* KCdAs3O6 [P3c1]: r2SCAN formation energy -1.35 eV per atom
* NiSi4 [P3m1, #156], ISPIN = 1: r2SCAN formation energy -0.08 eV per atom
* SnSr2 [Pnma, #62]: r2SCAN+rVV10 formation energy -0.77 eV per atom
* HP-Bi2O3: r2SCAN formation energy -1.25 eV per atom [experiment: Bi2O3 (monoclinic, P21/c): formation enthalpy -574 kJ/mol (298 K)]
* BaH2S2 [Cmc21, #36]: r2SCAN+rVV10 formation energy -1.06 eV per atom
* Ga2BaSiSe6 [P1, #1]: r2SCAN formation energy -1.05 eV per atom
* SrAs2O6 [P-31m]: r2SCAN formation energy -1.93 eV per atom
* Li2AlCl5 [P21]: r2SCAN+rVV10 formation energy -1.97 eV per atom
* Ba2SnSb2 [Immm]: r2SCAN+rVV10 formation energy -0.96 eV per atom
* Nb2S2IBr [Imm2, #44]: r2SCAN+rVV10 formation energy -1.15 eV per atom
* Cu2YSi2 [I4/mmm, #139]: r2SCAN formation energy -0.63 eV per atom
* PSF3 [P-3m1, #164]: r2SCAN+rVV10 formation energy -2.11 eV per atom